Calculated properties

a-InGaZnO4, O atom (neighbours Ga at 1.94 Å (which has 4 O), Zn at 1.98 Å (5 O), In at 2.16 Å (6 O), In at 2.17 Å (6 O); 2.43 Å from the defect) at interstitial H (charge -1; as H on metal; nearest metals Ga at 1.6 Å, Zn at 1.8 Å, Ga at 2.9 Å, In at 3.0 Å and Ga at 3.2 Å) by r²SCAN (remark: such values missed their lab check; a learned potential made the glass; usually not the lowest form at this charge) → electric quadrupole coupling constant C_Q of the O-17 nucleus 2.42 MHz, asymmetry ηQ of the quadrupole coupling tensor 0.68